DFT results

According to hybrid DFT (HSE06), KLi₃H₄Se₄ [P2] has a cell volume per atom of 21.4 Å3/atom. According to MS-PBEl, Ta₂V [I4/mmm] has a cell volume per atom of 16.3 Å3/atom. According to PET-MAD-S 1.6 (machine-learned potential), Zn₃CdGa₂N₂O₄ [P1] (-1.5% axial strain in the [100] direction) has a cell volume per atom of 12.2 Å3/atom. At the DFT (r2SCAN) level, InIrF₆ [R3̄] shows a cell volume per atom of 13.3 Å3/atom.